DFT results

r2SCAN+rVV10 run on (101) surface of α-cristobalite SiO₂ with 4.9 Si–H bonds per nm², reaction Si-H* + MoCl5 → Si-MoCl4* + HCl, 1.63 nm² supercell (remark: this method missed its lab check on barriers) finished: activation barrier (from the adsorbed state) = 1.24 eV, transition-state energy (relative to the separated reactants) = 0.78 eV
rev-vdW-DF2//r2SCAN+rVV10 run on Si(100)-(2×1) with mixed OH/H termination, one OH and one H on every dimer, all OH on a common side of the row, etch step (*Si)2(*SiH)Si(OH) + HCl(g) → (*Si)(*SiH)SiCl(OH) + *SiH (HCl breaking the Si-Si back bond), 1.18 nm² surface cell (remark: r2SCAN+rVV10 missed its lab check on barriers; a lower path may exist) finished: activation barrier (from the adsorbed state) = 2.18 eV, transition-state energy (relative to the separated reactants) = 1.66 eV, reverse barrier = 2.09 eV